Calculated properties

Fe4 Mn3 P1 (Im-3m, #229); DFT-r2SCAN; volume: 11.4 Å³/atom
PmNiO3 (Imma); r²SCAN+U; volume: 10.9 Å³/atom
O1 Se1 Ti1 (R-3m, #166); r²SCAN+rVV10; volume: 15.4 Å³/atom
Mn9O8Cl2 (R-3m); DFT-r2SCAN; volume: 12.3 Å³/atom
Ge1 Rh1 Th1 (Cmcm, #63); DFT-r2SCAN; volume: 21.4 Å³/atom
Ba3SrCuO5 (Imm2); DFT-r2SCAN; volume: 18.0 Å³/atom
Mn2 O9 Zn7 (Cm, #8); r²SCAN+U; volume: 12.2 Å³/atom
Nd3 Se4 (I-43d, #220); r²SCAN+rVV10; volume: 25.1 Å³/atom
Ca2 Ir1 O6 Pb1 (P2_1, #4); DFT-r2SCAN; volume: 13.3 Å³/atom
thallium bismuth ditelluride (TlBiTe2) (R-3m, #166), non-spin-polarized; r²SCAN+rVV10; volume: 34.7 Å³/atom
Ag1 S2 Ta1 (P6_3/mmc, #194); DFT-HSE06; volume: 17.5 Å³/atom
Dy1 Mg4 (P2_1/m, #11), non-spin-polarized; DFT-PBE; volume: 24.4 Å³/atom